Calculated properties

a ferroelectric Pca2_1 Hf$_{0.5}$Zr$_{0.5}$O$_2$(001) film sandwiched between O-terminated RuO$_2$(100) electrodes under short-circuit conditions (8 cation planes thick, ordered alloy, rutile RuO2 strained to fit the film, abrupt single-domain model, polarization counted from cubic fluorite, polarized from bottom to top, with one O vacancy in the outermost layer at the top interface, one per 79 Å², neutral cell) was studied in r²SCAN+rVV10 (remark: not checked against measurements; the film became distorted at an interface), where its distance from the emptied site to the nearest Ru (after relaxation) equals 2.00 Å, its distance from the emptied site to the nearest O (after relaxation) equals 2.52 Å and its distance from the emptied site to the nearest Hf (after relaxation) equals 2.10 Å.